Crystal; Space group; System; Functional; Remark; Result
(101) face of α-cristobalite (SiO₂) bearing 4.9 single silanols (≡Si–OH) per square nanometre; -; "reaction O-SiMe2Cl* + H2O → O-SiMe2(OH)* + HCl (co-reactant's ligand exchange; following O-H* + SiMe2Cl2 → O-SiMe2Cl* + HCl; the grafted Si is bonded to one O of the surface), in-plane supercell area of 1.63 nm²"; r2SCAN+rVV10; -; "highest occupied level of the slab (before the step, relative to vacuum) -7.80 eV; lowest unoccupied level of the slab (before the step, relative to vacuum) -1.27 eV; change in the cell's outward dipole (at the transition state, from the surface before the step) -0.32 e Å"
amorphous 1:3:2 indium-gallium-zinc oxide; -; "O atom (bonded to 1 Ga and 2 Zn; to 1 Ga and 3 Zn without the defect; 3.18 Å from the defect) at interstitial H (charge -1; as a hydroxyl; nearest metals Ga at 2.4 Å, Zn at 2.4 Å, In at 2.7 Å, Ga at 3.0 Å and Ga at 3.0 Å)"; r2SCAN; "not checked against measurements; a learned potential made the glass; metals trap two of the electrons, and in HSE06 such forms are almost never as stable as charge +1; without the cell's charged background, about 0.2 eV higher per unit of positive charge; with the core hole its sign may differ"; "initial-state O 1s binding-energy shift (relative to its element's mean in the defect-free film) -0.68 eV; initial-state O 1s binding-energy shift (relative to the same atom without the defect) -0.32 eV"
Al(CH₃)₃* on Al/Ni-terminated NiAl(110) bearing 1.2 pre-adsorbed 1,4-diisopropyl-1,4-diazabutadiene (iPr-dad) molecules per nm²; -; 1.64 nm² cell, iPr-dad: 1,4-diisopropyl-1,4-diazabutadiene; r2SCAN+rVV10//rev-vdW-DF2; the same calculation in rev-vdW-DF2 missed its lab check on clean surfaces; adsorption energy (negative if bound) -1.15 eV
activated complex in the gas-phase protolytic reaction between SnH(CH₃)₃ and H₂ that yields SnH₂(CH₃)₂ and CH₄; -; on the singlet potential energy surface; ωB97X-D3(BJ); -; "H-C distance (forming bond) 1.39 Å; H-C Mayer bond order (forming bond) 0.39"
hexagonal lanthanum oxide; P3̄m1; Y replacing La (Y_La), charge 0, atom: O with 1 Y at 2.32 Å and 3 La at 2.35 Å, 2.3 Å from the defect; PBEsol ΔSCF on r2SCAN geometries; such values missed their lab check; "core-level O 1s binding-energy shift (relative to the same site in the perfect crystal) 0.00 eV; core-level O 1s binding-energy shift (relative to the mean over O's sites in the perfect crystal) 0.13 eV"
Zn4SeS3; P-43m; vanadium (V, which isn't a vacancy) on Zn's site, an ordered alloy, in the growth that favours it most, with chemical potentials relative to the elements of -0.69 eV for V and 0 eV for Zn; r2SCAN with HSE06 band edges; "an unsure finite-size correction; not checked against measurements"; formation energy with Fermi level at valence band top (charge +3) 0.09 eV
amorphous-phase Al₂SiO₅; -; reaction Al-O + H2 → Al-H + H-O of one molecule with one Al-O bond, for cleavage of one 1.92 Å bond selected for a low transition-state energy, where the attacked Al has 5 O neighbors and the departing O has 3 Al neighbors, with angles of 124° and 127° to the bond at that O; r2SCAN on r2SCAN+rVV10 geometries; "barely checked against measurements; a learned potential made the glass; probably about 0.2 eV too low, to judge by coupled cluster on molecules; the search is unsure in glasses with a metal"; "transition-state energy (relative to the free gas and the empty glass) 0.74 eV; activation barrier (from the molecule's lowest state beside the bond) 0.83 eV"
zinc-blende gallium phosphide; -; Te–Si complex (Te_P–Si_Ga), charge 0, C3v symmetry, local vibrational mode: the 2nd highest of 3, mostly of atoms other than the defect's Si, 2-fold degenerate, in a phonon gap; r2SCAN; its lab check passed, but had no case like this; isotope shift of the harmonic wavenumber (³⁰Si in place of ²⁸Si at the defect's Si) -0.5 cm-1
amorphous 5:1:6 indium-gallium-zinc oxide; -; In atom (bonded to 5 O at 2.06 to 2.19 Å), melt-quench model no. 5, without defects; r2SCAN with semicore states; "such values missed their lab check, which had only other elements; a learned potential made the glass"; quadrupole coupling C_Q of ¹¹⁵In 312 MHz
sphalerite (zinc sulfide); -; Cu replacing Zn (Cu_Zn), spin state with total moment 1 μB for defect charge 0 and 0 μB for defect charge -1; r2SCAN; such values missed their lab check; "emission width at 0 K (electron capture at charge 0) 0.18 eV; emission width at 0 K (hole capture at charge -1) 0.17 eV"
zircon-type hafnium silicate; -; vacancy–La complex (V_O–La_Hf), charge +1, atom: Si with 4 O at 1.60 to 1.75 Å, 2.5 Å from the defect; HSE06 ΔSCF on r2SCAN geometries; "such values missed their lab check; the frozen core may make Si's shifts 10 to 20% too large"; core-level Si 2p binding-energy shift (relative to the perfect crystal) 0.77 eV
gaseous Mn(CO)4; -; name: tetracarbonylmanganese; CCSD(T)//ωB97X-D3(BJ); "a large triples correction; a ground state's spin is unsure"; adiabatic ionization energy 7.12 eV
fluorine substituting for oxygen in amorphous InGaZnO₄; -; site: O, original bonds: O–Ga 1.89 Å, O–Ga 1.89 Å, O–In 2.20 Å; r2SCAN; "a learned potential made the glass; not checked against measurements; one site in one model; includes a lasting rearrangement of the glass"; Fermi level, counted upwards from the conduction band minimum, at which the ion takes two electrons and parts into a neutral O vacancy and a distant ion (charge +1) 0.98 eV
CH₂C* dissociation into CHC* + H* on ScSi(010) (Sc/Si termination, c < a < b setting); -; -; rev-vdW-DF2; not checked against measurements; reaction energy (each species adsorbed separately) 0.16 eV
HfZrO4; Pc; Y on Zr's site next to a vacancy of O, on the O site with 1 Hf + 2 Zr neighbours at a mean 2.11 Å, net spin 1 μB at charge +2 and 0 μB at charge +1; r2SCAN; "one charge would lose its carrier to a band; from an extrapolated curve; such values missed their lab check"; "relaxation energy (charge +2, from the geometry of charge +1) 0.88 eV; Huang Rhys factor (charge +2, from the geometry of charge +1) 30"
short-circuited TiN(111)/wz-Al₀.₆₇Sc₀.₃₃N(0001)/TiN(111) heterostructure with each electrode terminated by its Ti plane; -; 8 cation planes thick, ordered alloy with zigzag chains of the rarer cation, rock-salt TiN strained to fit the film, single domain, with Ga in place of all the outermost cations at its top interface, polarized away from the top interface; PBEsol on r2SCAN+rVV10 geometries; "the same calculation in HSE06 missed its lab check; the electrode is strained by up to 5.6%; an interface reacted; carriers spilled into the film in r2SCAN+rVV10, so barriers and fields reflect a pinned band edge, not the interface"; "electron barrier (interface that the polarization points away from) -0.75 eV; electron barrier (interface that the polarization points toward) 1.63 eV; hole barrier (interface that the polarization points away from) 3.86 eV; hole barrier (interface that the polarization points toward) 1.48 eV"